HSE06 gives V_As near the interface of coherently strained In0.5Al0.5As on In0.5Ga0.5As(001) (In0.5Al0.5As side of interface 2, d = 8.1 Å, NN = 2 Al + 2 In) (remark: one site in one model; shallow levels aren't counted) a stable charge state across the In0.5Ga0.5As band gap of 1 e.
HSE06 predicts that an As dangling bond (backed by one As, one Ga and one In) with added Br near the interface of Al2O3 on As-terminated In0.5Ga0.5As(001) (0.9 Å into the In0.5Ga0.5As from interface 1, the upper As-terminated (001) face of In0.5Ga0.5As against Al2O3) (remark: one site in one model; shallow levels aren't counted; a lower structure may be missing; the passivant also bonds to other atoms) has a stable charge state across the In0.5Ga0.5As band gap of 0.00 e.